NbHfSr2O6 [P4/mmm] by SevenNet-0 (machine-learned potential) (remark: without LO-TO splitting) → highest-frequency Γ mode without LO–TO splitting 679 cm-1
Ta2SrLi2Se7 [I4/mmm] by PBE → atomic volume 23.8 Å³ per atom
TiS2 [P-3m1], +3% biaxial strain in the (0001) plane, other dimensions held by LDA → lowest zone-centre optic mode frequency (negative when imaginary) 143.2 cm-1
AlGaNAs [R3m], +1.5% biaxial strain in the (0001) plane by r²SCAN → atomic volume 17.0 Å³ per atom